Simulation summary

With HSE06, we obtain for an O vacancy with added N near the interface of amorphous Al2O3 on amorphous In3GaZn2O8 (2.6 Å into the amorphous In3GaZn2O8 from interface 1) (remark: one site in one model; the defect moves or rebonds away from this site) a M_tot (spin) for charge state +5 of 0.00 μB, a N–O bond length, the shortest bond of the N atom, in charge state +5 of 1.228 Å and an intrinsic atomic orbital (IAO) partial charge of N in charge state +5 of 0.36 e. With r2SCAN, we obtain for interfacial C in the Mo(110)/Si3N4(0001) coincidence interface (beta polymorph of Si3N4) (one solute atom per 1.05 nm², matched at 15:2 surface cells, rotated by 19.5°, Si3N4 strained by 3.6% and 1.5%) (remark: this method missed its lab check; an idealized interface, with no sites tried inside the Si3N4; a lower structure may exist; the fracture surfaces are metastable) a Rice-Wang change in work of separation per solute atom, solute on the Mo fracture surface (negative if embrittling) of 0.19 eV. With RPBE, we obtain for Al at the coincidence interface of Ru(0001) with Ti(0001) (one solute atom per 1.01 nm², matched at 16:13 surface cells, rotated by 13.9°, Ti strained by 2.2% and 2.2%) (remark: the same calculation in r2SCAN missed its lab check; an idealized interface, with no sites tried inside the Ti; the conductor would break within itself first) a Rice-Wang change in work of separation per solute atom, solute on the Ti fracture surface (negative if embrittling) of 1.05 eV. With rev-vdW-DF2, we obtain for the reaction HCOOH* → HCO* + OH* on Ru(0001) precovered with 1.3 dmpd per nm² (1.59 nm² cell, dmpd: 2,4-dimethylpentadienyl) (remark: not checked against measurements; an adsorbed state may be short-lived) a Δ_rE for separately adsorbed species of -0.49 eV. With r2SCAN+rVV10, we obtain for the band of the bend of OH bonded to Si (mixed with the Si-O stretch of OH bonded to Si; the 2nd highest in wavenumber of 3 such; one mode per cell) at the reacting site before the step (O)2Hf(NEtMe)2* + H2O → (O)2Hf(NEtMe)(OH)* + HNEtMe (earlier: Hf(NEtMe)4 binds at O-H and loses NEtMe as HNEtMe, then the grafted group loses NEtMe as HNEtMe to another O-H) on amorphous SiO2 with 4.1 OH per nm² (1.5 nm² cell) (remark: one small patch, and a learned potential made the glass) a participation of the named motion in the band of 40 %. With LAK on r2SCAN geometries, we obtain for an O atom (bonded to 3 Ga at 1.80 to 1.93 Å) in amorphous oxide with a metal composition of In:Ga:Zn = 1:4:1 (defect-free, quenched sample 7) (remark: such values missed their lab check; a learned potential made the glass) a nuclear quadrupole coupling constant C_Q of ¹⁷O of 5.00 MHz. Calculations on SiF2N(CH3)2(ads) → SiFN(CH3)2(ads) + F(ads) on Ti5Si3(0001) with mixed Si/Ti termination with optB88-vdW//rev-vdW-DF2 (remark: the same calculation in rev-vdW-DF2 missed its lab check; the program warned about an electronic state; the barrier may be too low, as DFT didn't follow the whole path) yield a reaction barrier measured from the adsorbed reactant of 0.56 eV. Calculations on a shorted capacitor of polar (Pca21) HfO2 (001) between Mo(110) electrodes (8 cation planes thick, bcc Mo strained to fit the film, abrupt single-domain model, polarization counted from cubic fluorite, polarized from bottom to top, with one O moved from the film's outermost layer into the electrode at the top interface, one per 79 Å², neutral cell) with PBEsol on r2SCAN+rVV10 geometries (remark: the same calculation in r2SCAN+rVV10 missed its lab check) yield a ΔE for O transfer (film → electrode) of 2.42 eV. Calculations on a single Bi adatom on Os(0001) with r2SCAN+rVV10 (remark: this method missed its lab check on metal adatoms) yield a ΔE_ads from the free atom (negative = exothermic) of -4.402 eV. With r2SCAN+rVV10//rev-vdW-DF2, we obtain for the reaction Si2H6* → 2 SiH3* on Ru/Si-terminated CsCl-type RuSi(110) precovered with 6.2 CO per nm² (0.97 nm² cell) (remark: not checked against measurements; an adsorbate has partly split; an adsorbed state may be short-lived; it may split as it lands) a Δ_rE for separately adsorbed species of -1.66 eV. With r2SCAN-D4/SMD//B3LYP-D4, we obtain for water attack on the SiN_x model cluster Si(NH2)2(OH)-NHSiH3 in the aqueous phase with rupture of the Si–N bond (2 further explicit waters, in pure water, associative path) (remark: this method missed its lab check; in ωB97M-V/SMD it lies below a neighboring minimum, so is no barrier from that side) a ΔG‡ for H transfer via TS3 measured from the separated reactants at 25 °C of 13.7 kJ mol⁻¹. Calculations on Ru diffusing by the vacancy mechanism in rhodium aluminide (Pm-3m) (on Rh's site, paired with a vacancy of Rh) with optB86b-vdW on r2SCAN geometries (remark: the same calculation in r2SCAN missed its lab check) yield a Q at fixed vacancy concentration of 3.93 eV.